First-principles data

monoclinic HfO2, Ba atom occupying a Hf lattice site, charge -1, spin 1/2, about C1 symmetry, nucleus: Hf with 7 O at 2.04 to 2.21 Å, 2.16 Å from the atom with the most spin | HSE (remark: this charge is never the stable one; the isotropic part lacks core polarization) | A_iso(¹⁷⁷Hf): -9.51 MHz | ¹⁷⁷Hf dipolar HFC A_dip (A∥ = A_iso + 2A_dip): -0.51 MHz